Simulation summary

Task: estimate the r2SCAN result for Al6 Pd1 Zr2 (P3̄m1).
Answer: G 57.4 GPa, Young's modulus 148 GPa, lateral contraction ratio ν 0.29, D_calc 4.86 g/cm^3, bulk modulus 118 GPa and universal elastic anisotropy (A_U) 0.28